DFT results

Task: estimate the r²SCAN+D3(BJ)-ATM result for K2Li2SnTe4 (space group Fmm2).
Answer: hole effective mass (harmonic mean over directions) 0.705 m_e

Task: estimate the LDA result for ordered K1.5Rb0.5AuP (space group Pm).
Answer: hole effective mass (harmonic mean over directions) 1.379 m_e

Task: estimate the SG4 result for CsLiHfBr4Cl2 (space group C2) (remark: doubtful).
Answer: hole effective mass (harmonic mean over directions) 6.072 m_e

Task: estimate the r²SCAN result for CaCdZn2Se4 (space group Pmm2).
Answer: hole effective mass (harmonic mean over directions) 0.835 m_e

Task: estimate the r²SCAN result for RbK3Ag4Se4 (space group I4mm) (remark: doubtful).
Answer: hole effective mass (harmonic mean over directions) 0.507 m_e

Q: What does PBEsol+D3(BJ) give for MgCd4Se5 (space group I-4)?
A: The hole effective mass (harmonic mean over directions) is 0.244 m_e.

Task: estimate the r²SCAN result for ScInW2O8 (space group P-3m1) (remark: doubtful).
Answer: hole effective mass (harmonic mean over directions) 3.977 m_e

Q: What does GGA-PBEsol give for ordered Sc0.2In0.8N (space group I4/m)?
A: The hole effective mass (harmonic mean over directions) is 0.536 m_e, the modulus of rigidity (Hill average) is 103.7 GPa, the aggregate Young's modulus Y (VRH) is 262.0 GPa, the elastic stiffness c11 is 309.5 GPa and the elastic stiffness c12 is 120.5 GPa.